We ran PBEsol on alpha-SrSi2 ((001) in-plane biaxial strain of +2.25%) and found that its energy relative to the unstrained cell is 5.338 meV/atom and its mean in-plane stress, positive in tension is 1.754 GPa. We ran PBEsol on cubic Ti4Co7Ge6 (space group Im-3m) (+2% [111] uniaxial strain, lateral dimensions fixed) and found that its energy relative to the unstrained cell is 5.410 meV/atom and its uniaxial stress, positive in tension is 6.655 GPa. When monoclinic Mg2GeSiO6 (space group Cc) ((010) in-plane biaxial strain of +1.2%) is calculated with PBEsol, the energy relative to the unstrained cell is 1.994 meV/atom and the mean in-plane stress, positive in tension is 2.733 GPa. When monoclinic MgHfSi2O7 (space group C2) ((010) in-plane biaxial strain of +1.2%) is calculated with PBE, the energy relative to the unstrained cell is 2.477 meV/atom and the mean in-plane stress, positive in tension is 2.805 GPa. When orthorhombic Al4PAs2Sb (space group Pmm2) (ε_[100] = +1.6%, uniaxial) is calculated with PET-MAD-S 1.6 (machine-learned potential), the energy relative to the unstrained cell is 1.742 meV/atom and the uniaxial stress, positive in tension is 1.463 GPa. We ran LDA on zincblende GaN (space group F-43m) (ε_[111] = -1.5%, uniaxial) and found that its energy relative to the unstrained cell is 2.938 meV/atom and its uniaxial stress, positive in tension is -5.660 GPa. When orthorhombic Al4P2AsSb (space group Pmm2) ((010) in-plane biaxial strain of -3%) is calculated with LDA, the energy relative to the unstrained cell is 20.37 meV/atom and the mean in-plane stress, positive in tension is -4.862 GPa. We ran PBEsol on a two-dimensional crystal of SnO (in-plane uniaxial ε = +0.8%, ⊥ shortest lattice translation) and found that its energy relative to the unstrained cell is -0.048 meV/atom and its uniaxial stress, positive in tension is -0.019 N/m. When trigonal LaCeCu2Sn2 (space group P-3m1) ((11-20) in-plane biaxial strain of +3%) is calculated with MACE-MPA-0 (machine-learned potential), the energy relative to the unstrained cell is 13.99 meV/atom and the mean in-plane stress, positive in tension is 2.903 GPa. When a two-dimensional crystal of InTeI (uniaxially strained by +3% along a shortest lattice vector) is calculated with SevenNet-l3i5+D3(BJ) (machine-learned potential), the energy relative to the unstrained cell is 1.869 meV/atom and the uniaxial stress, positive in tension is 0.421 N/m. We ran MACE-MPA-0 (machine-learned potential) on orthorhombic Sc4Fe2InAl (space group Pmmm) ((010) in-plane biaxial strain of -2.4%) and found that its energy relative to the unstrained cell is 10.93 meV/atom and its mean in-plane stress, positive in tension is -4.063 GPa. When beta′-AuZn ((001) in-plane biaxial strain of -2.4%) is calculated with SevenNet-0 (machine-learned potential), the energy relative to the unstrained cell is -0.952 meV/atom and the mean in-plane stress, positive in tension is 0.311 GPa. When cubic CsPbBr3 (space group Pm-3m) (+5.4% shear strain between [001] and [110]) is calculated with CHGNet 0.3.0 (machine-learned potential), the energy relative to the unstrained cell is 0.574 meV/atom and the shear stress is 0.065 GPa. When a two-dimensional crystal of WS2 (biaxial strain ε_∥ = -1%) is calculated with SevenNet-0+D3(BJ) (machine-learned potential), the energy relative to the unstrained cell is 3.216 meV/atom and the mean in-plane stress, positive in tension is -1.827 N/m. When rhombohedral CdSnO3 (space group R32) ((0001) in-plane biaxial strain of -1.5%) is calculated with PBEsol, the energy relative to the unstrained cell is 5.327 meV/atom and the mean in-plane stress, positive in tension is -4.445 GPa. When monoclinic Sn2Si4C5Ge (space group Cm) (shear strain of +4.5% between the [010] and [100] directions) is calculated with PET-OMAD-S (machine-learned potential), the energy relative to the unstrained cell is 7.336 meV/atom and the shear stress is 3.862 GPa. We ran PET-OMAD-S (machine-learned potential) on Hf4Ti2C3N3 (space group Pm) (+6.75% shear strain between [001] and [010]) and found that its energy relative to the unstrained cell is 30.14 meV/atom and its shear stress is 12.86 GPa. We ran PET-MAD-S 1.6 (machine-learned potential) on rhombohedral Zr2Ti3N5 (space group R-3m) ((0001) in-plane biaxial strain of +1%) and found that its energy relative to the unstrained cell is 2.550 meV/atom and its mean in-plane stress, positive in tension is 3.808 GPa. We ran rigid-ion Morse (force field) on orthorhombic Sr3ZrSn2O9 (space group Cmmm) (ε_biax = +2% in the (010) plane, all other strains zero) and found that its energy relative to the unstrained cell is 12.58 meV/atom and its mean in-plane stress, positive in tension is 6.950 GPa. When BiSb3SeTe5 (space group Cm) (+2.4% biaxial strain in the (100) plane, other dimensions held) is calculated with MACE-MPA-0+D3(BJ) (machine-learned potential), the energy relative to the unstrained cell is 9.774 meV/atom and the mean in-plane stress, positive in tension is 1.991 GPa. When MgSn5O6 (space group P4mm) (+2.4% biaxial strain in the (001) plane) is calculated with MACE-MPA-0+D3(BJ) (machine-learned potential), the energy relative to the unstrained cell is 7.932 meV/atom and the mean in-plane stress, positive in tension is 2.732 GPa. We ran SevenNet-0 (machine-learned potential) on tetragonal FePt2Ni (space group P4/mmm) (ε_[001] = -2%, uniaxial) and found that its energy relative to the unstrained cell is 1.603 meV/atom and its uniaxial stress, positive in tension is -1.764 GPa. We ran Stillinger-Weber (force field) on trigonal Hg3STe2 (space group P3m1) (ε_[0001] = +1.5%, uniaxial) and found that its energy relative to the unstrained cell is 1.136 meV/atom and its uniaxial stress, positive in tension is 0.798 GPa. When monoclinic ZrTi2GeO8 (space group Cm) (shear strain of +1.5% between the [100] and [010] directions) is calculated with rigid-ion Morse (force field), the energy relative to the unstrained cell is 0.434 meV/atom and the shear stress is 0.777 GPa. We ran MACE-MPA-0 (machine-learned potential) on BaSrZrTiO6 (space group Pmm2) (+4.5% biaxial strain in the (001) plane) and found that its energy relative to the unstrained cell is 46.01 meV/atom and its mean in-plane stress, positive in tension is 10.83 GPa. When trigonal CoIr2 (space group P-3m1) ((0001) in-plane biaxial strain of +2%) is calculated with PET-OMat-S (machine-learned potential), the energy relative to the unstrained cell is 19.55 meV/atom and the mean in-plane stress, positive in tension is 11.31 GPa. We ran PET-OMat-S (machine-learned potential) on rhombohedral GdInN2 (space group R-3m) ((0001) in-plane biaxial strain of +1%) and found that its energy relative to the unstrained cell is 2.707 meV/atom and its mean in-plane stress, positive in tension is 3.009 GPa. When tetragonal Cu2GaAlTe4 (space group I-4) (+2.4% [100] uniaxial strain, lateral dimensions fixed) is calculated with MACE-MPA-0+D3(BJ) (machine-learned potential), the energy relative to the unstrained cell is 3.535 meV/atom and the uniaxial stress, positive in tension is 1.715 GPa. When monoclinic Ge3Si3N8 (space group Cc) ((001) in-plane biaxial strain of +2%) is calculated with PBEsol, the energy relative to the unstrained cell is 11.30 meV/atom and the mean in-plane stress, positive in tension is 7.943 GPa. When rhombohedral YSc2Al2N5 (space group R3m) ((0001) in-plane biaxial strain of -3%) is calculated with PBEsol, the energy relative to the unstrained cell is 31.78 meV/atom and the mean in-plane stress, positive in tension is -16.52 GPa. We ran PET-OMAD-S (machine-learned potential) on a two-dimensional crystal of TaS2 (biaxial strain ε_∥ = -1.2%) and found that its energy relative to the unstrained cell is 3.993 meV/atom and its mean in-plane stress, positive in tension is -1.721 N/m. When B2 TiRu (space group Pm-3m) (+2% uniaxial strain along [001]) is calculated with SevenNet-l3i5 (machine-learned potential), the energy relative to the unstrained cell is 3.982 meV/atom and the uniaxial stress, positive in tension is 4.321 GPa.